Simulation summary

SiMeCl3 adsorbed on bare W(110), coverage 0.88 per nm², intact
functional: vdW-DF2
remark: the same calculation in r2SCAN+rVV10 missed its lab check; at best metastable, as a reacted form is lower in r2SCAN+rVV10
Ead (negative values indicate attraction to the surface): -0.40 eV

gaseous GeH2(OH)2⁻, doublet, anion of: dihydroxygermane
functional: ωB97X-D3(BJ)
remark: the ion is at best metastable
bond angle ∠(O–Ge–O): 153 degrees

parallel bilayer of ZrS2 on H-MoTe2 in AbA AbC stacking, stacking sequence read from the bottom up, capital letters denote anions, lattice-matched by strain
functional: LDA
remark: not checked against measurements; rough, as the gap is nearly or fully closed
total energy minus that of the AbA BcA-stacked structure: 94.77 meV per unit cell
vertical distance between the nearest atomic planes of adjacent layers: 3.603 Å
electrostatic potential jump from the vacuum below to the vacuum above: -568.2 mV

Si-Ge bond breaking by H2O in the water-solvated SiF₃-GeH₃ cluster model of SiGe, associative mechanism, in pure water, 3 extra water molecules treated explicitly
functional: ωB97M-V/SMD//B3LYP-D4
remark: this method missed its lab check; ωB97M-V's barriers for Ge and SiGe are far above those from measured etch rates
ΔE‡_elec(gas) contribution to ΔG‡ (25 °C): 102.8 kJ/mol
continuum solvation term of the activation Gibbs energy ΔG‡ at 25 °C: -65.5 kJ/mol
ΔZPE term of the free-energy barrier ΔG‡ at 25 °C: -1.8 kJ/mol
finite-temperature enthalpy correction to the Gibbs free energy barrier (without ZPVE) at 25 °C: 0.8 kJ/mol
ΔG‡ − ΔH‡ at 25 °C (entropic term, −TΔS‡): 39.9 kJ/mol